Computed values

Within r2SCAN with HSE06 band edges, Pb incorporated on the Li sublattice in ferroelectric lithium metatantalate (R3c) (remark: a further charge may be stable) is found to have a maximum stable charge state of 3 e and a lower end of the stable charge-state range of 1 e.
Within HSE06, the N_Te + N_Te defect pair, side by side in one Te plane, in free-standing 1L 2H-MoTe₂ (remark: not checked against measurements) is found to have a complex binding energy for neutral pair from neutral constituents (positive = bound) of 0.17 eV.
Ta on Zr's site next to a vacancy of O in monoclinic ZrO2 (P21/c) (charge 0, spin 1/2, on the O site with 4 Zr at a mean 2.21 Å, about C1 symmetry, nucleus: Zr with 6 O at 2.04 to 2.31 Å, 3.32 Å from the atom with the most spin) was studied in r2SCAN on HSE06 geometries, where its Voronoi spin population of the atom equals 0.030 electrons.
SiH₂I₂ on Si-terminated tetragonal WSi₂(112) in the presence of preadsorbed fluorine (14.5 × 10¹⁴ atoms/cm²) (simulation cell of 1.24 nm² in the surface plane) was studied in rev-vdW-DF2 (remark: the surface itself rearranges; the layer rearranges into a lower form than its reference; may include a further rebuilding of the surface), where its I–Si bond length in the adsorbate equals 2.44 angstrom and its longest Si–H bond in the adsorbed species equals 1.50 angstrom.
Within r2SCAN, Rh diffusing by the vacancy mechanism in zirconium monocarbide (Fm3̄m) (occupying the Zr lattice site, associated with a missing Zr atom) (remark: not checked against measurements; a lower path may be missing; activation energies built on it missed their lab check) is found to have a 3D migration barrier of 5.42 eV and an energy of the highest solute–vacancy exchange transition state above the lowest-energy solute–vacancy pair of 4.98 eV.
Within HSE06 on r2SCAN geometries, Ni on Si's site at the C core of the basal 90° Shockley partial in SiC (P63mc) (4H polytype, Burgers vector 1/3⟨1-100⟩, line along ⟨11-20⟩, glide plane (0001), core structure: glide set, with the single-period reconstruction, one defect per 12.3 Å of line) (remark: the same calculation in r2SCAN missed its lab check in Si) is found to have a defect–dislocation interaction energy at E_F = E_g/2 above the VBM, attraction counted as positive, charge 0 at the core and -1 in bulk of 0.79 eV, an E_b to the dislocation (q = +1, E_b > 0 attractive) of 1.68 eV, an E_b to the dislocation (q = 0, E_b > 0 attractive) of 1.54 eV, an E_b to the dislocation (q = -1, E_b > 0 attractive) of 0.67 eV and an E_b to the dislocation (q = -2, E_b > 0 attractive) of 0.72 eV.
Within PBEsol ΔSCF on r2SCAN geometries, the S–B complex (S_N–B_Al) in wurtzite aluminium nitride (charge -1, atom: S with 3 Al at 2.17 to 2.20 Å and 1 B at 2.72 Å, part of the defect) (remark: such values missed their lab check, which had only other elements) is found to have a S 2p core-level shift with respect to S_N in the +1 charge state of -1.84 eV.
Within HSE06 on r2SCAN+rVV10 geometries, a bilayer of PtSSe (S-Pt-Se from the bottom) in AbC BcA stacking (atomic planes listed from the bottom, A/B/C for anions and a/b/c for cations) (remark: not checked against measurements) is found to have a calculated E_gap of 1.51 eV.
Al(CH₃)₂Cl on Al₃Ti(110) with Al termination and an I precoverage of 6.4 per nm² (simulation cell of 1.4 nm² in the surface plane) was studied in rev-vdW-DF2 (remark: the surface itself rearranges; the layer rearranges into a lower form than its reference; an adsorbed state may be short-lived), where its d_min(Cl–Al), adsorbate Cl to surface Al equals 2.33 angstrom, its longest Al–C bond in the adsorbed species equals 1.96 angstrom and its Al–Cl bond length in the adsorbate equals 2.37 angstrom.
Within a collision-limit estimate on ωB97M(2)//PBE0-D3(BJ), the gas-phase reaction LaCp2Ph → LaCp2 + Ph (remark: not checked against measurements) is found to have a log₁₀ of the upper-bound high-pressure-limit rate coefficient in s⁻¹ at 200 °C of -17.1, a log₁₀ of the upper-bound high-pressure-limit rate coefficient in s⁻¹ at 300 °C of -10.7 and a log₁₀ of the upper-bound high-pressure-limit rate coefficient in s⁻¹ at 400 °C of -6.1.
Within PBE0-D3(BJ)/SMD//B3LYP-D4, the aqueous Si-O bond cleavage by H₃PO₄ in the silylated oxide or low-k film cluster model SiH(CH₃)₂-OSiH₃ (3 additional explicit water molecules, 1 M etchant, direct pathway without adduct formation) (remark: this method missed its lab check) is found to have a free energy of the pre-reaction complex with respect to the isolated reactants at 25 °C of 20.2 kJ/mol, a Gibbs free energy of the transition state (Si–O formation, Si–O cleavage and 2 H transfers) relative to the separated reactants at 25 °C of 88.7 kJ/mol and a ΔG(separated reactants → product complex) at 25 °C of 14.5 kJ/mol.
A Ga atom (in C2H6Ga; bonded to 2 C, and to O of the surface) of reacted GaMe3 (split into C2H6Ga (on O) and C2H6 (with CH3 from the slab, with no bond to the surface)) on α-cristobalite SiO₂(101) surface with 4.9 OCH₃ groups per nm² (areal coverage of 0.61 per square nanometer) was studied in HSE06 ΔSCF on r2SCAN+rVV10 geometries (remark: not checked against measurements; other products may be lower), where its Ga 2p3/2 binding energy shift relative to Ga bonded to 3 C in gas-phase trimethylgallium equals -1.22 eV.
a single Ga adatom on bare β-Si3N4(0001) was studied in PBEsol (remark: the same calculation in r2SCAN+rVV10 missed its lab check on metal adatoms; a lower site may have been missed; the adatom is metastable, as it's lower once it enters or rearranges the surface; the surface is metastable, as it has a lower form), where its E_ad, free-atom reference (negative for exothermic adsorption) equals -3.093 eV.
Within r2SCAN, the recoil ejection of F from the surface of F-modified α-Al₂O₃(0001) (O → 2 F, 2.9 nm⁻², from the bare surface) (momentum imparted along the outward normal to F lying 0.32 Å below the uppermost atom and held to the surface by 2 F-Al bonds, 1.37 nm² surface cell at 0 K) (remark: not checked against measurements) is found to have an energy required to fully detach neutral F without re-optimisation of any atomic positions of 7.69 eV.
Within LAK on r2SCAN geometries, an O atom (bonded to 2 In and 2 Zn; 3.53 Å from the defect) at an O vacancy holding two H (charge +2; as one H on metal and a hydroxyl; the missing O was bonded to 3 In; nearest metals In at 2.0 Å, In at 2.1 Å, In at 2.3 Å, Zn at 3.4 Å and In at 3.6 Å) in amorphous indium zinc oxide with an atomic In:Zn ratio of 5:1 (remark: such values missed their lab check; a learned potential made the glass) is found to have an electric quadrupole coupling constant C_Q of the O-17 nucleus of 1.99 MHz.
An O atom (bonded to 1 Ga and 3 Zn; 3.68 Å from the defect) at interstitial H (charge +1; as a hydroxyl; nearest metals Ga at 2.3 Å, In at 2.6 Å, Ga at 2.8 Å, Ga at 2.8 Å and Ga at 2.9 Å) in amorphous In-Ga-Zn oxide (In:Ga:Zn = 1:2:1) was studied in HSE06 on r2SCAN geometries (remark: such values missed their lab check; a learned potential made the glass), where its electric quadrupole coupling constant C_Q of the O-17 nucleus equals 1.57 MHz.